First-principles data

Within r²SCAN, Ba5OS4 [R-3m, no. 166] is found to have a V/N of 30 Å³/atom. Zr3AlN [Cmcm, no. 63] was studied in GGA-PBEsol, where its V/N equals 17 Å³/atom.